Compound & Case & Method & Remark & Result \\
\hline
a-TiO$_2$ with 4.1 OH groups per nm² after chemisorption of Ru(DMBD)(CO)$_3$ as Ru(DMBD)(CO)$_2$* with loss of CO & reaction Ru(dmbd)(CO)2* + H2 → RuH(CO)2(dmbd·H)* (and then RuC8H12O2 leaves to the gas), 1.46 nm² supercell, gas pressure 10 Pa & transition-state theory on HSE06-D3(BJ)//r²SCAN+rVV10 & not checked against measurements; a lower path may exist; one patch of a glass that a learned potential made; the saddle may be that of another motion & log10 k$_{fwd}$ (k$_{fwd}$ in s⁻¹, adsorbed reactant) at 250 °C 5.1 \\
Co(CO)$_3$(NO) bound to hydroxylated monoclinic ZrO$_2$(-111), areal density of bridging OH 4.5/nm² & 0.75 intact molecules per nm² & r²SCAN+rVV10 & - & deformation energy of the surface 0.02 eV; adsorbate strain energy (distortion/interaction analysis) 0.02 eV; interaction energy (E$_{int}$) of the distorted fragments, adsorbate and surface -0.68 eV; E$_{ads}$,nl (nonlocal dispersion part of the adsorption energy) -0.37 eV \\
Cu substituting for Ta in amorphous Ta$_4$N & mean value over the sites sampled & RPBE on r²SCAN geometries & not checked against measurements; a learned potential made the glass; sites were chosen for an easy hop of the host's atom & vacancy exchange barrier with a neighboring Ta vacancy 0.53 eV \\
hydrogen interstitial (H_i) in amorphous Ga-Zn oxide with Ga:Zn = 5:1 & simulation cell of 174 atoms, sample ID 2, Fermi level at the conduction band bottom, energies vs. ½H$_2$ & HSE06 (relaxed in HSE06) & a learned potential made the glass; the activation energy is too high, to judge by measurements & formation plus migration energy for long-range diffusion, from the lowest-energy site, charge state +1 0.93 eV \\
Si(110):H & reaction SnCl4(g) + H* → SnCl3* + HCl(g) (exchange with a surface group; the two bonds swap partners) at a surface Si atom, 1.25 nm² surface cell & transition-state theory on RPBE//r²SCAN+rVV10 & not checked against measurements & log₁₀ of the rate of crossing the barrier from the gas, per free site, in s⁻¹, at p = 1 Torr and T = 400 °C -16.1; log₁₀ of the rate of crossing the barrier from the gas, per free site, in s⁻¹, at p = 1 Torr and T = 600 °C -11.8; log₁₀ of the rate of crossing the barrier from the gas, per free site, in s⁻¹, at p = 1 Torr and T = 800 °C -9.1; log₁₀ of the rate of crossing the barrier from the gas, per free site, in s⁻¹, at p = 1 Torr and T = 1000 °C -7.2 \\
gas-phase ion-pair formation e⁻ + GaH2(NMe3) → GaH2⁻ + NMe3⁺ + e⁻ & - & r²SCAN-D4//ωB97X-D3(BJ) & not checked against measurements & thermochemical onset at 0 K 7.34 eV \\
gas-phase dissociative ionization e⁻ + NbF4(NHMe) → NbF3(NHMe) + F⁺ + 2 e⁻ & - & r²SCAN-D4//ωB97X-D3(BJ) & not checked against measurements & thermochemical onset at 0 K 23.11 eV \\
gas-phase reaction WEtF5 → WF5 + Et & - & PBE0-D3(BJ) & - & r(W-C), leaving ligand, reactant geometry 2.104 angstrom; cumulative Wiberg-Mayer bond order of the leaving ligand to the remaining fragment 0.90; relaxed force constant of the cleaved bond, before cleavage 218 N/m; QTAIM charge of the leaving ligand in the reactant -0.17 e; unrelaxed electronic dissociation energy 294 kJ/mol \\